DFT results

crystal, space group, method, result, experimental value
Zn4CdSe5, No. 160, r²SCAN, powder d_eff 21.5 pm/V; maximum SHG coefficient d for parallel pump and harmonic polarizations 33.7 pm/V; nonlinear optical Miller delta δM 0.130 pm/V, -
c-Zr3N4, -, r²SCAN, powder d_eff 3.58 pm/V; maximum SHG coefficient d for parallel pump and harmonic polarizations 4.89 pm/V; n 3.354; nonlinear optical Miller delta δM 0.003 pm/V, Zr3N4 (phase not stated): refractive index = 3.2
NbAg3S4, No. 215, r²SCAN, powder d_eff 2.75 pm/V; maximum SHG coefficient d for parallel pump and harmonic polarizations 3.76 pm/V; n 2.197; nonlinear optical Miller delta δM 0.049 pm/V, -
ZrSmF7, No. 4, r²SCAN, powder d_eff 0.05 pm/V; maximum SHG coefficient d for parallel pump and harmonic polarizations 0.08 pm/V; nonlinear optical Miller delta δM 0.028 pm/V, -
CsNO2, P3121, r²SCAN, powder d_eff 0.14 pm/V; maximum SHG coefficient d for parallel pump and harmonic polarizations 0.21 pm/V; nonlinear optical Miller delta δM 0.049 pm/V, -
GaInZnSeS3, No. 1, r²SCAN, powder d_eff 17.7 pm/V; maximum SHG coefficient d for parallel pump and harmonic polarizations 25.9 pm/V; nonlinear optical Miller delta δM 0.167 pm/V, -
Ru3Ti2Sb2, No. 160, r²SCAN, powder d_eff 64.3 pm/V; maximum SHG coefficient d for parallel pump and harmonic polarizations 92.5 pm/V; nonlinear optical Miller delta δM 0.005 pm/V, -
stannite GaZn2CuS4, -, r²SCAN, powder d_eff 6.82 pm/V; maximum SHG coefficient d for parallel pump and harmonic polarizations 9.32 pm/V; nonlinear optical Miller delta δM 0.046 pm/V, -
ZnGa2S4, P-42m, r²SCAN, powder d_eff 11.2 pm/V; maximum SHG coefficient d for parallel pump and harmonic polarizations 15.3 pm/V; nonlinear optical Miller delta δM 0.119 pm/V, -
Sr3GeO5, No. 108, r²SCAN, powder d_eff 0.49 pm/V; maximum SHG coefficient d for parallel pump and harmonic polarizations 0.95 pm/V; nonlinear optical Miller delta δM 0.035 pm/V, -
AlGaAg2Se4, No. 82, r²SCAN, powder d_eff 22.2 pm/V; maximum SHG coefficient d for parallel pump and harmonic polarizations 30.3 pm/V; nonlinear optical Miller delta δM 0.110 pm/V, -
InAgTeS, No. 24, r²SCAN, powder d_eff 36.8 pm/V; maximum SHG coefficient d for parallel pump and harmonic polarizations 50.3 pm/V; nonlinear optical Miller delta δM 0.101 pm/V, -
Ag3TaSe3S, R3m, r²SCAN, powder d_eff 3.28 pm/V; maximum SHG coefficient d for parallel pump and harmonic polarizations 4.25 pm/V; nonlinear optical Miller delta δM 0.050 pm/V, -
CdZn4Te4Se, Imm2, r²SCAN, powder d_eff 42.0 pm/V; maximum SHG coefficient d for parallel pump and harmonic polarizations 59.5 pm/V; nonlinear optical Miller delta δM 0.149 pm/V, -
ZnAs2, No. 98, r²SCAN, powder d_eff 0.00 pm/V; maximum SHG coefficient d for parallel pump and harmonic polarizations 0.00 pm/V, -
GaCd2AgSe4, No. 121, r²SCAN, powder d_eff 28.9 pm/V; maximum SHG coefficient d for parallel pump and harmonic polarizations 39.5 pm/V; nonlinear optical Miller delta δM 0.130 pm/V, -
RbPbIO6, P6322, r²SCAN, powder d_eff 0.00 pm/V; maximum SHG coefficient d for parallel pump and harmonic polarizations 0.00 pm/V, -
Se, No. 20, r²SCAN, powder d_eff 33.7 pm/V; maximum SHG coefficient d for parallel pump and harmonic polarizations 46.0 pm/V; nonlinear optical Miller delta δM 0.103 pm/V, -
CdMgTe2, No. 115, r²SCAN, powder d_eff 23.7 pm/V; maximum SHG coefficient d for parallel pump and harmonic polarizations 32.4 pm/V; nonlinear optical Miller delta δM 0.185 pm/V, -
SrMgNiH4, P213, r²SCAN, powder d_eff 14.0 pm/V; maximum SHG coefficient d for parallel pump and harmonic polarizations 19.2 pm/V; n 2.52; nonlinear optical Miller delta δM 0.092 pm/V, -
LiC3O3N3H3Cl, No. 160, r²SCAN, powder d_eff 1.13 pm/V; maximum SHG coefficient d for parallel pump and harmonic polarizations 1.65 pm/V; nonlinear optical Miller delta δM 0.289 pm/V, -